Calculated properties

## bare Ru(0001), surface Ru atom (bonded to 9 Ru, and to 2 C of the adsorbate; 0.1 Å above the adsorbate-free surface's top heavy atom) beside intact adsorbed acetylacetone (enol), coverage 0.99 per nm²
PBEsol ΔSCF on r2SCAN+rVV10 geometries results
remark: its lab check passed, but had no case like this
Ru 3d5/2 core-level binding energy relative to E_F (calibrated against one experimental peak): 279.74 eV
Ru 3d5/2 relative binding energy (substrate line set to zero): -0.26 eV

## bare (110) face of RuAl, surface Ru atom (bonded to 6 Al and 4 Ru, and to F of the adsorbate; level with the adsorbate-free surface's top heavy atom; one of 4 alike) beside reacted NF3 (split into N (on Al and Ru) and 3 × F (on Al and Ru)), adsorption density 1.00 nm⁻²
PBEsol ΔSCF on r2SCAN+rVV10 geometries results
remark: its lab check passed, but had no case like this; its calibration, in a metal, may not carry over; other products may be lower
Ru 3d5/2 core-level binding energy relative to E_F (calibrated against one experimental peak): 278.51 eV